[ωB97X-D3(BJ)] gaseous In(allyl)Me2⁻, doublet, anion of: (allyl)dimethylindium: length of the shortest bond between central In and ligand C = 2.223 angstrom, longest In–C distance from the central atom to a ligand = 3.851 angstrom, C–In–C angle = 110 °, smallest C-In-allyl angle = 90 degrees, largest C-In-allyl angle = 94 degrees